Calculated properties

Calculations on Rh2O3(001) surface in Pbcn (a half-occupied layer of O termination above O and Rh) with r²SCAN yield a work function Φ of 5.84 eV.
Calculations on Sn_Hf-Ca_Hf in monoclinic HfO2 with HSE yield a pair binding energy (energy released on pairing) for Ca_Hf²⁻ + Sn_Hf⁰ ⇌ (Ca_Hf–Sn_Hf)²⁻ of 0.11 eV.